| formula | case | theory | remark | Rice-Wang embrittlement energy per solute atom, signed negative for embrittlers and positive for cohesion enhancers, solute not redistributed after cleavage [eV] |
|---|---|---|---|---|
| Rh at the Σ19 (116)[1-10] symmetric tilt grain boundary in bcc Mo | one solute atom per 0.61 nm² | RPBE | only its sign in r2SCAN was checked against measurements | 0.01 |